First-principles data

We ran HSE06 on interstitial H in MgZn3Se4 (P-43m) (an ordered alloy) and found that its distance from the H atom to its nearest neighbour, Se (charge +1) is 1.48 Å and its distance from the H atom to its nearest neighbour, Zn (charge -1) is 1.67 Å.